Calculated properties

At the rev-vdW-DF2 on r2SCAN+rVV10 geometries level, the reaction Ti-O + H2 → Ti-H + H-O of one molecule with one Ti-O bond in glassy TiO₂ (scission of one 1.82 Å bond chosen for its low-energy product, with 5 O around the attacked titanium and 2 Ti subtending 146° at the leaving oxygen) (remark: not checked against measurements; a learned potential made the glass; other bonds change too; the search is unsure in glasses with a metal) shows an energy of the molecule beside the bond before it reacts (relative to the free gas and the empty glass) of 0.77 eV.
According to r2SCAN+rVV10, monoclinic (P21/c) ZrO2 with Mg on 3.12% of the cation sites and W on 3.12% of the cation sites (stress-free, one quasi-random Zr30MgWO64 cell) (remark: not checked against measurements) has a shortest edge of the pseudocubic cell of 5.118 Å, a middle edge of the pseudocubic cell of 5.217 Å and a longest edge of the pseudocubic cell of 5.281 Å.
According to r2SCAN ΔSCF, the O atom (of those within 4 Å) whose 1s level changes most at an O vacancy holding one H (charge +1) in amorphous indium-gallium oxide (1:5 In:Ga) (remark: not checked against measurements; a learned potential made the glass; some sites include a lasting rearrangement of the glass) has a scatter (1σ) of the core-level O 1s binding-energy shift (over 6 sites) of 0.40 eV.
According to PBE0-D3(BJ)/SMD//B3LYP-D4, Si–O bond cleavage in Si(OH)₃-OAl(OH)₂(H₂O) (aluminum silicate cluster model) by HF in aqueous solution (associative alternative to the lowest reaction path identified, at 1 M etchant with 3 more explicit waters) (remark: this method missed its lab check; the metal has fewer neighbors than in many solids, so may react far more easily than its film; the metal may hold too few waters; forms with a further bridge, which can be much lower, were left out) has a Gibbs energy barrier at 25 °C (largest rise from the reactants or any minimum reached first) of 73.0 kJ/mol.
According to HSE06 on r2SCAN+rVV10 geometries, lanthanum-doped wurtzite GaN (8.33% of cation sites) (film orientation (0001), +2% biaxial strain, single quasi-random Ga₄₄La₄N₄₈ supercell, lowest unconstrained path located for switching 48 formula units) has a calculated band gap (at the transition state) of 2.59 eV.
According to optB88-vdW//rev-vdW-DF2, CH3N(CH)CHCN(CH2)CH3 adsorbed on Co(0001) (remark: the same calculation in rev-vdW-DF2 missed its lab check) has a formation energy (against CH4(g), NH3(g) and H2(g)) of 6.53 eV.
According to ωB97M-V//ωB97X-D3(BJ), SiFBrI⁻ formation by gas-phase elimination of atomic F from SiF₂BrI⁻ (remark: not checked against measurements) has a dissociation energy at 0 K of 4.53 eV.
At the PBEsol + Boltzmann transport level, Si-terminated fluorite CoSi2(111) under a thin melt-quenched Al2O3 layer (51 at./nm² overlayer, 2-sample average, terminating plane 0.77 Å above the next (Co) plane as cut, in-plane cell area 147 Å²) (remark: the same calculation in r2SCAN missed its lab check on pure metals; a learned potential made the layer) shows a diffuseness 1 - p of electron scattering (share of drift momentum lost, 0 if specular) of 0.826 and an added resistivity times thickness per surface of a thick film of 15.36 μΩ cm nm.
At the HSE06 on r2SCAN geometries level, an In atom (bonded to 6 O; 3.66 Å from the defect) at an O vacancy holding one H (charge -1; as H on metal; the missing O was bonded to 3 In; nearest metals In at 1.4 Å, In at 1.9 Å, In at 2.3 Å, In at 3.1 Å and In at 3.8 Å) in non-crystalline In₂O₃ (remark: such values missed their lab check, which had only other elements; a learned potential made the glass; metals trap two of the electrons, and in HSE06 such forms are almost never as stable as charge +1; the sign means little, as η is near 1) shows a quadrupole coupling C_Q of ¹¹⁵In of 123 MHz.
At the HSE06 on r2SCAN+rVV10 geometries level, a 3-layer stack of GaSe in AbbA CaaC AbbA stacking (registry given bottom first, anions in caps) (remark: not checked against measurements) shows a mean electrostatic potential at layer 2's atoms minus layer 1's (from the bottom) of 23.6 mV and a mean electrostatic potential at layer 3's atoms minus layer 2's (from the bottom) of -23.6 mV.
According to TASK on r2SCAN+rVV10 geometries, a short-circuited metal-ferroelectric-metal capacitor of P4mm BaTiO₃(001) with RuO₂-terminated SrRuO₃(001) as the metal (17 cation planes thick, ending in BaO, cubic perovskite SrRuO3 strained to fit the film, abrupt single-domain model, with Pb in place of all the outermost cations at its top interface) (remark: not checked against measurements; sensitive to spin; a band edge is near the Fermi level in r2SCAN+rVV10, so carriers may spill into the film) has a difference between the polarities in the two interfaces' mean electron barrier (polarized up minus down) of 0.14 eV.
At the LAK on r2SCAN geometries level, an O atom (bonded to 1 In and 2 Ga; 3.69 Å from the defect) at interstitial H (charge +1; as a hydroxyl; nearest metals Zn at 2.3 Å, Zn at 2.4 Å, In at 2.6 Å, In at 2.6 Å and In at 2.8 Å) in amorphous In-Ga-Zn oxide (In:Ga:Zn = 3:1:2) (remark: such values missed their lab check; a learned potential made the glass) shows a quadrupole coupling C_Q of ¹⁷O of 4.84 MHz.
According to HSE06 on r2SCAN+rVV10 geometries, ferroelectric orthorhombic (Pca2_1) ZrO₂ with 3.12% uncompensated oxygen vacancies (per O site) ((111) film, biaxial misfit strain +2%, Zr₃₂O₆₂ computational cell) (remark: not checked against measurements) has a calculated band gap (counting any defect levels) of 2.13 eV.
According to transition-state theory on optB88-vdW//r2SCAN+rVV10 (no better than guessing on published processes), the initial uptake of (2,4-dimethylpentadienyl)(ethylcyclopentadienyl)ruthenium with no inhibitor on bare Ru(0001) versus amorphous Al2O3 with 7.2 OH per nm² (precursor at 10 Pa) (remark: r2SCAN+rVV10 missed its lab check on sticking probabilities; first steps on ideal surfaces, not a film's selectivity; one patch of a glass that a learned potential made; the slab has a lower form; this approach missed its lab check on selectivity; uptake on Ru(0001) may be too high) has a log10 of the uptake rate on Ru(0001) over that on Al2O3 (250 °C) of 5.4 and a log10 of the uptake rate on Ru(0001) over that on Al2O3 (350 °C) of 5.6.
According to one-shot HSE06 on r2SCAN+rVV10 orbitals and geometries, a substrate-free (2̄01) film of beta-Ga₂O₃ (C2/m) made up of 6 cationic layers (2×1 slab with NH₃ adsorbed on both sides, 2 per 45 Å² on each, indexed to a 12.2 × 3.0 × 5.8 Å cell) (remark: not checked against measurements; sensitive to the arrangement of H; the k-mesh can miss a band edge) has an electron affinity (from the bulk band edge, mean of both faces) of 1.34 eV.
At the scalar-relativistic LDA level, the O + Ir system (two neutral atoms in free space) (lowest electronic state found, relative to the separated-atom limit) (remark: not checked against measurements) shows an interaction energy (0.2 Å apart) of 9597.3 eV, an interaction energy (0.25 Å apart) of 5906.1 eV, an interaction energy (0.3 Å apart) of 3823.9 eV, an interaction energy (0.35 Å apart) of 2548.7 eV, an interaction energy (0.4 Å apart) of 1759.1 eV and an interaction energy (0.45 Å apart) of 1252.0 eV.
At the harmonic transition-state theory on rev-vdW-DF2 level, the reaction Co(EtCp)* → Co* + (EtCp)* on Al/Co-terminated CoAl(110) (remark: this method missed its lab check on barriers; the program warned about an electronic state; DFT didn't follow the whole path) shows a log10 of the backward rate constant in s⁻¹ (300 °C, per site at unit coverages) of 6.5.
At the r2SCAN+rVV10 level, an isolated slab with 8 metal-atom layers built from bulk ferroelectric Pca21 ZrO₂ in the (101) orientation (biaxially strained by +3%, positive and negative faces capped with OH⁻ and H⁺ respectively, 1 of each per 39 Å² cell, polar axis [001]) (remark: not checked against measurements) shows an effective coordination number in cation layer 7 (counted from the polarization's positive face) of 6.3 and an effective coordination number in cation layer 8 (counted from the polarization's positive face) of 4.7.
According to HSE06-D3//r2SCAN+rVV10, O₃/a-HfO₂ (6.7 F nm⁻²) (molecularly adsorbed at 0.84 per nm²) (remark: not checked against measurements; the gap nearly closes, so it's sensitive to the cell and method; one small patch, and a learned potential made the glass; the surface is metastable, as it has a lower form) has an adsorption energy (negative if bound) of -0.37 eV.
At the LAK level, B2 NiAl in Pm-3m (remark: not checked against measurements) shows a ballistic conductance per area (across the (001) plane) of 0.979 ×10¹⁵ S/m², a ballistic conductance per area (across the (110) plane) of 1.03 ×10¹⁵ S/m², a ballistic conductance per area (across the (111) plane) of 1.08 ×10¹⁵ S/m² and a ballistic conductance per area (mean over all planes) of 1.03 ×10¹⁵ S/m².
According to r²SCAN, an O atom (bonded to 2 Ga and 1 Zn at 1.82 to 2.01 Å) (the higher in coupling of 2 such) in low-density a-InGaZnO₄ (ρ = 4.75 g/cm³) (pristine, quenched model 2) (remark: such values missed their lab check; a learned potential made the glass) has a quadrupole coupling C_Q of ¹⁷O of 5.87 MHz and a field-gradient asymmetry η of 0.63.
According to r2SCAN with HSE06 band edges, a substitutional Nb impurity in cubic diamond (carbon) has a zero phonon line (electron capture at charge +1) of 2.76 eV, a relaxation energy (electron capture at charge +1) of 0.64 eV, a mean phonon energy (electron capture at charge +1) of 52 meV, a classical barrier to nonradiative capture (electron capture at charge +1) of 1.74 eV and an emission width at 300 K (electron capture at charge +1) of 0.49 eV.
According to rev-vdW-DF2//r2SCAN+rVV10, the reaction MoO2Cl2 → MoO2Cl* + Cl* at a full inhibitor layer of butanal (bound by butanal → C4H7O* + ½ H2; 5.9 per nm²) on Mo(110) (clean surface) (in-plane cell area 1.54 nm²) (remark: not checked against measurements; the inhibitors move aside, over an unknown barrier) has a reaction energy (from the separated reactants to the adsorbed products) of 0.75 eV.
According to rev-vdW-DF2 on r2SCAN+rVV10 geometries, one H2 molecule in glassy GeS₂ (deepest energy well in a single cell, centered 3.38 Å from the closest atom of the undisturbed matrix, with a closest contact of 3.24 Å between H and S) (remark: not checked against measurements; a learned potential made the glass) has a solution energy (from the free gas, negative if bound) of -0.13 eV.
At the r2SCAN+rVV10 level, the etch step (*Si)(*SiH)SiH2 + H(g) → (*Si)SiH3 + *SiH• (H• breaking the Si-Si chain bond; once the site has reacted with 1 H2) on H-terminated Si(110) (one H per surface Si atom) (A_cell = 1.25 nm²) (remark: this method missed its lab check on barriers; no saddle was found; other bonds change too; semilocal DFT tends to lower or remove radicals' barriers) shows an activation barrier (from the start of the path) of 1.23 eV.
According to PBE0-D3(BJ)//ωB97X-D3(BJ), the gas-phase dissociative electron attachment e⁻ + SnCp2 → SnCp⁻ (rearranged) + Cp (remark: not checked against measurements) has a thermochemical threshold energy at 0 K of 1.84 eV.
According to r²SCAN, a complex of Al-site Y and a vacant Al site in w-aluminium nitride (minimum-energy configuration at every charge state) (remark: its two charges lie on unlike sites or axes; not checked against measurements) has a transition level above valence band (-1/-2) of 1.82 eV, a pressure coefficient of the transition level's height above the valence band (-1/-2) of -5 meV/GPa and a pressure coefficient of the transition level's depth below the conduction band (-1/-2) of 47 meV/GPa.
According to RPBE-D3//r2SCAN+rVV10, atomic F adsorbed on Si0.5Ge0.5(100), with OH on each dimer's Si and H on its Ge, on alternate sides of the row (coverage 0.82 per nm²) (remark: not checked against measurements; one random arrangement of the alloy; a bond of the surface opens) has an adsorption energy (negative if bound) of -4.08 eV and an adsorption energy (against half a free F2 molecule) of -3.10 eV.
According to PBE0-D3(BJ), the gas-phase reaction Rh(acac)(cod) → Rh(cod) + acac (acac: acetylacetonate, cod: 1,5-cyclooctadiene) (remark: not checked against measurements) has a reaction enthalpy at 298 K of 410.7 kJ/mol and a reaction entropy at 298 K and 1 bar of 227 J/(mol K).
According to transition-state theory on optB88-vdW//r2SCAN+rVV10, the reaction [C2H5O]* + HfCp(NMe2)3 → NMe2* + [C2H5O]Hf(C5H5)(NMe2)2 (HfCp(NMe2)3 = (cyclopentadienyl)tris(dimethylamido)hafnium) at a full inhibitor layer of ethanol (bound by EtOH → C2H5O* + ½ H2; 4.7 per nm²), less one molecule per cell, on Cu(111) (clean surface) (1.48 nm² periodic slab, gas held at 10 Pa) (remark: not checked against measurements; from a constrained structure, not a true saddle; with estimated vibrations) has a Arrhenius activation energy of the reaction from the adsorbed state (250 °C) of 0.56 eV, a log10 of the rate constant of the reaction from the adsorbed state in s⁻¹ (250 °C) of 7.3, a log10 of the reverse rate constant in s⁻¹ (250 °C) of 3.8 and a log10 of the reaction probability per collision (250 °C) of -2.9.
According to r²SCAN, layered hexagonal ZnO alloyed with Mg (75% of the cation sublattice), flat layers imposed (fully relaxed, single Mg₃₆Zn₁₂O₄₈ SQS) (remark: the same calculation in HSE06 missed its lab check) has a calculated band gap (counting any defect levels) of 2.87 eV.
At the LAK on r2SCAN geometries level, an O atom (bonded to 2 In and 1 Ga; to 2 In and 2 Ga without the defect; 3.50 Å from the defect) at an O vacancy (charge +2; the missing O was bonded to 3 In; nearest metals In at 2.2 Å, In at 2.2 Å, In at 2.7 Å, In at 3.4 Å and In at 3.6 Å) in amorphous InGaZnO_x (In/Ga/Zn molar ratio 3/1/1) (remark: such values missed their lab check; a learned potential made the glass; includes a lasting rearrangement of the glass) shows a quadrupole coupling C_Q of ¹⁷O of 4.42 MHz.